Formula  Space group  System  Theory  Remark  Result
zircon-type ZrSiO4  -  H–Al defect pair (H_i–Al_Si), q = 0, point group C1  DFT (r2SCAN)  -  bond length H-O (at the defect) 0.985 Å; distance H···O (to the nearest acceptor that the defect's H faces) 1.953 Å; net spin moment 0 μB
rhombohedral AlLaO3  #167  H–Hf defect pair (H_i–Hf_Al), q = +1, point group C1  PBEsol at r2SCAN's lattice  may depend on the cell's size and k-points  bond length H-O (at the defect) 1.608 Å